compound	symmetry	method	result
rhombohedral FeGaRh₂O₆	R3	r2SCAN+U	compression modulus 238 GPa
triclinic LaPd₂VO₆	P1̄	r²SCAN	ρ 5.66 g/cm^3; energy above the convex hull of competing phases 151 meV atom⁻¹; cohesive energy 5.44 eV atom⁻¹